Computed values

reaction Al(CH3CH(CH2)CH3)2I* → Al(CH3CH(CH2)CH3)I* + CH3CH(CH2)CH3* on Al/Cu-terminated η2-CuAl(001) (axes b < c < a)
functional: optB88-vdW//rev-vdW-DF2
remark: this method puts whole depositions too far uphill
energy of reaction with all species adsorbed separately: -0.25 eV